* tetragonal Zr4FeAg in P4/mcc: PET-OMat-S (machine-learned potential) Hill shear modulus 25.25 GPa, E_Hill 69.71 GPa, elastic constant C11 126.5 GPa, elastic constant C12 96.87 GPa, elastic constant C13 65.95 GPa, elastic constant C33 164.2 GPa
* tetragonal BeCd3Te4 in I-42m, (1 0 0) surface plane, 9.4 Å film: HSE06 ionization potential (IP) 5.9 eV
* orthorhombic Sc3GaO6 in Cmc21, point defect V(Ga)×, 40-atom cell, from the pure elements: r2SCAN defect formation energy 8.7 eV
* orthorhombic YZn4Ga2 in Cmmm, (1 1 0) surface plane, 11.6 Å film: PBEsol γ_surf 1.3 J m-2
* tetragonal Y3PdCu2 in P4/mmm, (1 1 0) surface plane, 9.7 Å film: r2SCAN average nearest-neighbor distance 2.827 Å, slab thickness between the outermost nuclei 7.562 Å, minimum nearest-neighbour distance 2.801 Å
* Zr2TaSnSe8 in Pm, sheet, 2 layers: r²SCAN+D3(BJ)-ATM DOS within ~0.2 eV of EF 0.250 states/eV per atom
* HfTi2C in Cmmm, (100) surface, 6.9 Å film: r2SCAN γ_surf 2.0 J m-2
* hexagonal HfWRuC in P-6m2, point defect Cr(W), 1 in 8: SevenNet-l3i5 (machine-learned potential) energy of substitution -0.1 eV
* cubic CaTl3 in Pm-3m, point defect V(Tl)×, 32-atom cell: r2SCAN average nearest-neighbor outward relaxation at the defect site -0.045 Å, maximum displacement of a host atom from its unrelaxed position 0.066 Å
* tetragonal La5Ga4Al in P4/mmm, point defect Ga(Al)×, 40-atom cell: r2SCAN DOS within ~0.4 eV of EF 0.559 states/eV per atom
* orthorhombic InCrS3 in Cmc21, free-standing 2D crystal, 1 layer: HSE12s largest single-site spin moment (m_max) 3.058 Bohr magnetons
* stannite Cu2HgGeS4 in I-42m, point defect Se(S), 1 in 16: r²SCAN+D3(BJ)-ATM energy of substitution 0.3 eV